{"compound": "CaHI", "space_group": "P63/mmc", "method": "GGA-PBE", "lowest optical phonon at the zone centre (negative if imaginary) [cm⁻¹]": 52.67, "mean electronic relative permittivity": 5.016}
{"compound": "rhombohedral N2 Ti1 Zr1", "space_group": "R-3m, no. 166", "system": "-1.2% (0001) biaxial strain", "method": "SevenNet-0 (machine-learned potential)", "energy relative to the unstrained cell [meV/atom]": 3.095, "mean in-plane stress, positive in tension [GPa]": -3.805}
{"compound": "monoclinic Al1 Ga1 In2 O6", "space_group": "Cm, no. 8", "system": "-3% (100) biaxial strain", "method": "GGA-PBEsol", "lattice constant a [Å]": 13.25, "lattice constant b [Å]": 3.101, "lattice constant c [Å]": 5.782, "density [g/cm³]": 5.986, "mean distance to the nearest neighbour [Å]": 1.856, "shortest distance from O to its first shell of neighbours [Å]": 1.752}
{"compound": "orthorhombic gold(I) sulfate (Au2SO4)", "space_group": "Fddd, no. 70", "method": "r2SCAN+D4", "lowest optical phonon at the zone centre (negative if imaginary) [cm⁻¹]": 13.45}
{"compound": "tetragonal O2 Pr1 S1 Ti1", "space_group": "P4/mmm, no. 123", "method": "MACE-MPA-0 (machine-learned potential)", "remark": "not the ground state", "volume [Å³ per atom]": 15}
{"compound": "ScAl2BN4", "space_group": "Pm", "method": "GGA-PBEsol", "hole mass (harmonic mean over directions) [m_e]": 2.381}
{"compound": "LaScO3", "space_group": "P-3m1", "system": "on the lattice of LaYO3", "method": "GGA-PBEsol", "hole mass (harmonic mean over directions) [m_e]": 3.417}
{"compound": "GeSi2O6", "space_group": "C222", "method": "PET-MAD-S 1.6 (machine-learned potential)", "volume [Å³ per atom]": 15}